{"formula": "Mn5Al", "sg": "Cmmm", "xc": "r2SCAN meta-GGA", "formation energy per atom [eV atom⁻¹]": -0.1}
{"formula": "La2Ni4GeP3", "sg": "P4mm", "xc": "r2SCAN meta-GGA", "formation energy per atom [eV atom⁻¹]": -1.0}
{"formula": "Fe2CoAl", "sg": "Immm", "xc": "r2SCAN meta-GGA", "formation energy per atom [eV atom⁻¹]": -0.2}
{"formula": "Ga2SnTe", "sg": "I-42d", "xc": "r2SCAN+rVV10", "formation energy per atom [eV atom⁻¹]": -0.2}